At the HSE06 level, $\mathrm{K_{Al}}$ in wurtzite aluminum nitride [P6$_3$mc, #186] (charge -1, spin 1/2, about Cs symmetry, nucleus: Al with 4 N at 1.87 to 1.90 Å, 4.48 Å from the atom with the most spin, mean of 2 alike) (remark: the isotropic part lacks core polarization) shows an isotropic hyperfine parameter a for ²⁷Al of 4.78 MHz and a ²⁷Al anisotropic hyperfine constant b (A∥ = a + 2b) of 1.51 MHz.
At the PBEsol on HSE06 geometries level, a $\mathrm{Ga_{Al}}$-$\mathrm{Ca_{Al}}$ pair in α-alumina (charge 0, spin 1/2, about C1 symmetry, nucleus: Al with 6 O at 1.85 to 1.97 Å, 1.87 Å from the atom with the most spin) (remark: the isotropic part lacks core polarization) shows an isotropic hyperfine parameter a for ²⁷Al of -11.3 MHz and a ²⁷Al anisotropic hyperfine constant b (A∥ = a + 2b) of 0.62 MHz.